DFT results

HLE16 run on Li2BeSi [F-43m] finished: mean electronic relative permittivity = 15.77, long-wavelength refractive index (mean over directions) = 3.971, birefringence (extraordinary less ordinary index) = 0.000
r2SCAN run on beryllium telluride (BeTe) [P4_2/mnm] finished: transverse speed of sound in a polycrystal = 2.334 km/s, elastic Debye temperature = 269.6 K
PBEsol run on LiNaCs2Se2 [P-4m2] finished: lattice constant a = 4.813 Å, lattice constant c = 7.924 Å, density = 4.104 g/cm³, mean distance to the nearest neighbour = 3.091 Å
WC run on GaAlAu4Mg2Ca2 [C222] finished: density of states within about 0.4 eV of the Fermi level = 0.442 states/eV per atom
SG4 run on Al2CuNiPt2Ti2 [P-4m2], uniaxial strain ∥ [001]: -1% finished: volume = 14 Å³ per atom
GAM run on Ta3Mg [P4/mmm] finished: volume = 19 Å³ per atom
LDA run on RuSi [Pnma] finished: density of states within about 0.2 eV of the Fermi level = 0.645 states/eV per atom
r2SCAN run on IrRu3Sc2 [R-3m] finished: bulk modulus = 212 GPa
r2SCAN run on AlGa5N4As2 [P3m1] finished: lattice constant a = 3.417 Å, lattice constant c = 17.24 Å, density = 5.540 g/cm³, mean distance to the nearest neighbour = 2.030 Å
r2SCAN run on Na4Ca4As3P [P-43m] (remark: doubtful) finished: hole mass (harmonic mean over directions) = 2.870 m_e
PBEsol run on MgCs2GeCl6 [Fm-3m] finished: static permittivity = 17
PBEsol run on InAgLiCl3 [Imm2] finished: mean electronic relative permittivity = 4.628, long-wavelength refractive index (mean over directions) = 2.151
vdW-DF-cx run on ZnNiPtTi [I-4m2] (remark: doubtful: the average over energy may be far from the value at the Fermi level itself, and can even change the other way) finished: density of states within about 0.2 eV of the Fermi level = 0.587 states/eV per atom
revTPSS run on Co2YP2 [I4/mmm], (100) plane strained biaxially by -2.4%, remaining dimensions unchanged finished: net moment = 0.3 μB per atom
HISS run on Ga4Sc3HfSb4 [I4mm] finished: calculated band gap = 0.0 eV
PBEsol run on Pd3CoSi8 [Pm-3m] finished: energy of formation = -0.4 eV per atom